GaN(10-10) with 1 ML of NH2 on Ga and 1 ML of H on N (1 ML = one per top-layer atom of that element), surface N atom (bonded to H and 3 Ga; donating an H bond to N; 1.8 Å below the surface's top heavy atom; one of 6 alike)
functional: HSE06 ΔSCF on r2SCAN+rVV10 geometries
remark: its lab check passed, but had no case like this
core-level N 1s binding energy (from the vacuum level, calibrated to one measured line): 402.07 eV
core-level N 1s binding-energy shift (relative to the substrate's own line): 0.89 eV

BaNi12B6 (space group R-3m), r2SCAN structure
functional: r2SCAN+SOC
ballistic conductance per area (across the (0001) plane): 0.418 ×10¹⁵ S/m²
ballistic conductance per area (across the (10-10) plane): 0.486 ×10¹⁵ S/m²
ballistic conductance per area (across the (11-20) plane): 0.477 ×10¹⁵ S/m²
ballistic conductance per area (across the (10-11) plane): 0.446 ×10¹⁵ S/m²

SiH2Cl2 on fluorinated α-Al2O3(0001) with 15.3 bridging F/nm², coverage 0.73 per nm², intact
functional: RPA@PBEsol//r2SCAN+rVV10
remark: not checked against measurements
adsorption energy (negative if bound): -0.18 eV

Mn5 cluster on Ru(0001), unreacted with the surface
functional: RPBE
remark: the same calculation in r2SCAN+rVV10 missed its lab check
energy of the heaped or upright form less the flat-lying form: 1.27 eV

dissociative ionization of gaseous CHF2CF2 into C2HF3 + F⁺ + 2 e⁻ by electron impact, parent molecule: 1,1,2,2-tetrafluoroethyl radical
functional: r2SCAN-D4//ωB97X-D3(BJ)
remark: not checked against measurements
thermochemical threshold energy at 0 K: 20.27 eV

wurtzite GaN with Be on 2.08% of the cation sites and O on 2.08% of the anion sites, stress-free, one quasi-random Ga47BeN47O cell, uniform polarization reversal through the layered hexagonal structure
functional: LDA
remark: the same calculation in r2SCAN+rVV10 missed its lab check; real films switch at far lower fields
intrinsic coercive field from the path's steepest slope (forward): 39.5 MV/cm
intrinsic coercive field from the path's steepest slope (backward): 39.4 MV/cm

OH-terminated amorphous HfO2 (6.7 OH nm⁻²), reaction Hf(NMe2)4 → HfC8H24N4(H)* (in which the surface's O-H bond parts, with what it took from the surface in brackets; Hf(NMe2)4 = tetrakis(dimethylamido)hafnium) at a full inhibitor layer of pyrrole (bound by pyrrole + OH* → C4H4N* + H2O; 3.3 per nm²), 1.19 nm² cell, gas at 10 Pa
functional: transition-state theory on optB88-vdW//r2SCAN+rVV10
remark: not checked against measurements; from a constrained structure, not a true saddle; one patch of a glass that a learned potential made; the top may be a constrained point on the way into the layer; with estimated vibrations
Arrhenius activation energy of the reaction from the adsorbed state (250 °C): 0.44 eV
log10 of the rate constant of the reaction from the adsorbed state in s⁻¹ (250 °C): 3.4
log10 of the reverse rate constant in s⁻¹ (250 °C): 3.1
log10 of the forward rate per site in s⁻¹, ignoring the reverse reaction (250 °C): -0.6

anatase (TiO2), Co interstitial (Co(i)), in the lowest form on its migration path
functional: HSE06
remark: a rival form or path lies close; not checked against measurements
relaxation volume (charge +3, Fermi level at the valence band top): 10.4 Å³
relaxation volume (charge +3, Fermi level at the conduction band bottom): 9.7 Å³